Computed values

crystal & space group & case & functional & result \\
\hline
CsCdAl3Sn2Ge6Te4 & R-3m & - & r²SCAN+rVV10 & average volume per atom 32 Å^3/atom \\
La3Mg3Ni2Ga & P-62m & (10-11) surface, no spin & DFT-PBEsol & electron work function 3.2 eV \\